| crystal | symmetry | case | functional | remark | result |
|---|---|---|---|---|---|
| orthorhombic intermetallic MnFe$_2$In$_3$ | Cmmm | - | r²SCAN+rVV10 | - | density of states within about 0.4 eV of the Fermi level 0.441 states/eV per atom; largest spin moment on one atom 3.756 μB |
| orthorhombic Sn$_2$Zn$_4$AuCuCa$_2$ | Amm2 | - | N12 | doubtful: it relaxed to a cell whose proportions differ from the given one's by over 8% | density of states within about 0.4 eV of the Fermi level 0.426 states/eV per atom; energy of mixing from CaAuZn2Sn and CaCuZn2Sn in the I4mm structure 1.327 meV/atom |
| trigonal InGeSb | P3m1 | - | LDA | - | density of states within about 0.4 eV of the Fermi level 0.364 states/eV per atom |
| SbN2S2 | C2/m | - | rVV10 | - | density of states within about 0.4 eV of the Fermi level 0.381 states/eV per atom |
| monoclinic yttrium titanium nitride YTiN$_2$ | C2/m | - | HISS | - | density of states within about 0.4 eV of the Fermi level 0.244 states/eV per atom |
| orthorhombic ordered TiMo$_{0.5}$W$_{0.5}$Ge$_{2}$Si$_{2}$ | C222 | - | LDA | - | density of states within about 0.4 eV of the Fermi level 0.382 states/eV per atom |
| trigonal Sn$_4$S$_3$Se$_3$Te$_2$ | P3m1 | - | HSE06 | - | density of states within about 0.4 eV of the Fermi level 0.165 states/eV per atom |
| monoclinic molybdenum monocarbide | P2$_1$/m | - | r2SCAN | - | density of states within about 0.4 eV of the Fermi level 0.476 states/eV per atom; highest zone-centre vibration of the computed cell 626.4 cm⁻¹ |
| tetragonal intermetallic Zr$_8$LiPdAg$_2$ | I4/mmm | +4.5% shear deformation between [100] and [001] | r²SCAN+D3(BJ)-ATM | - | density of states within about 0.4 eV of the Fermi level 0.671 states/eV per atom; energy relative to the unstrained cell 7.904 meV/atom; shear stress 2.774 GPa |
| trigonal antimony monophosphide | P$\bar{3}$m1 | - | optB88-vdW | - | density of states within about 0.4 eV of the Fermi level 0.176 states/eV per atom |
| orthorhombic intermetallic Ba$_2$SrCa | Imm2 | - | HSE06 | - | density of states within about 0.4 eV of the Fermi level 1.236 states/eV per atom |
| monoclinic intermetallic Pd$_3$Ag$_2$Sn | P2/m | - | PBEsol | - | density of states within about 0.4 eV of the Fermi level 0.300 states/eV per atom |
| orthorhombic yttrium hafnium zirconium phosphide Y$_4$HfZrP$_6$ | Cmmm | - | r2SCAN | - | density of states within about 0.4 eV of the Fermi level 0.253 states/eV per atom; highest zone-centre vibration of the computed cell 336.1 cm⁻¹; energy of mixing from Y2ZrP3 and Y2HfP3 in the I4/mmm structure -0.221 meV/atom |
| orthorhombic intermetallic Hf$_6$ZnAg$_5$ | Cmm2 | - | HSE06 | - | density of states within about 0.4 eV of the Fermi level 0.387 states/eV per atom |
| tetragonal IrAsO$_4$ | I4$_1$md | - | WC | - | density of states within about 0.4 eV of the Fermi level 0.336 states/eV per atom; largest spin moment on one atom 0.000 μB |
| triclinic intermetallic AgAuSn$_4$Bi$_6$ | P1 | - | r²SCAN+rVV10 | - | density of states within about 0.4 eV of the Fermi level 0.200 states/eV per atom; energy of mixing from AgSn2Bi3 and AuSn2Bi3 in the Cc structure 0.214 meV/atom |
| monoclinic Sn$_7$Ge$_6$Pb$_3$ | Pm | - | HISS | - | density of states within about 0.4 eV of the Fermi level 0.040 states/eV per atom |
| AuIn2 | Fm-3m | - | HSE12 | - | density of states within about 0.4 eV of the Fermi level 0.280 states/eV per atom |
| orthorhombic lanthanum lutetium cobalt silicide LaLuCo$_2$Si$_2$ | Imma | - | rev-vdW-DF2 | - | density of states within about 0.4 eV of the Fermi level 0.615 states/eV per atom |
| hexagonal zirconium dialuminide | P6/mmm | - | LDA | - | density of states within about 0.4 eV of the Fermi level 0.452 states/eV per atom; highest zone-centre vibration of the computed cell 419.2 cm⁻¹ |
| monoclinic PbSnC$_3$Si$_3$ | Pm | - | LDA | - | density of states within about 0.4 eV of the Fermi level 0.293 states/eV per atom |
| tetragonal intermetallic Zr$_3$Ti$_2$Ag | P4/mmm | - | HSE06 | - | density of states within about 0.4 eV of the Fermi level 0.832 states/eV per atom |
| monoclinic intermetallic Nb$_2$Pd | C2/m | - | rev-vdW-DF2 | - | density of states within about 0.4 eV of the Fermi level 0.778 states/eV per atom |
| Pd8B3C | P422 | - | MS0 | - | density of states within about 0.4 eV of the Fermi level 0.370 states/eV per atom |